At the rev-vdW-DF2 level, the band of the bend of OH bonded to Si (mixed with the motion of the slab's own bonds; the higher in wavenumber of 2 such; one mode per cell) on dried non-crystalline SiO₂ with strained, surface-exposed Si and an areal density of 1.4 free OH per nm² (1.5 nm² cell) (remark: such values missed their lab check in r2SCAN+rVV10; one small patch, and a learned potential made the glass) shows a harmonic vibrational frequency of 851 cm-1.